MgAl4 in Immm by r2SCAN meta-GGA => imaginary part of the interband dielectric function at 0.5 eV 114, imaginary part of the interband dielectric function at 0.75 eV 83, imaginary part of the interband dielectric function at 1 eV 46, imaginary part of the interband dielectric function at 1.25 eV 41, imaginary part of the interband dielectric function at 1.5 eV 32, imaginary part of the interband dielectric function at 2 eV 24
Yb3GaC in Pm-3m by r2SCAN meta-GGA => imaginary part of the interband dielectric function at 3 eV 11, imaginary part of the interband dielectric function at 5 eV 4.8
MnPtGe in P-6m2 by r2SCAN meta-GGA => imaginary part of the interband dielectric function at 3 eV 15, imaginary part of the interband dielectric function at 5 eV 9.1
Ti2MnIr2AgAl2 in P-4m2 by r2SCAN meta-GGA => imaginary part of the interband dielectric function at 0.5 eV 31, imaginary part of the interband dielectric function at 0.75 eV 29, imaginary part of the interband dielectric function at 1 eV 17, imaginary part of the interband dielectric function at 1.25 eV 19, imaginary part of the interband dielectric function at 1.5 eV 20, imaginary part of the interband dielectric function at 2 eV 21
Y2PtSe in R-3m by r2SCAN meta-GGA => imaginary part of the interband dielectric function at 3 eV 5.4, imaginary part of the interband dielectric function at 5 eV 9.0
Sc6MgAg5 in Immm by r2SCAN meta-GGA => imaginary part of the interband dielectric function at 3 eV 8.2, imaginary part of the interband dielectric function at 5 eV 5.7
YIrGa3 in P21/m by r2SCAN meta-GGA => imaginary part of the interband dielectric function at 0.5 eV 55, imaginary part of the interband dielectric function at 0.75 eV 41, imaginary part of the interband dielectric function at 1 eV 32, imaginary part of the interband dielectric function at 1.25 eV 29, imaginary part of the interband dielectric function at 1.5 eV 24, imaginary part of the interband dielectric function at 2 eV 16
Pd9Ag2Sn in P4/mmm by r2SCAN meta-GGA => imaginary part of the interband dielectric function at 3 eV 9.5, imaginary part of the interband dielectric function at 5 eV 5.3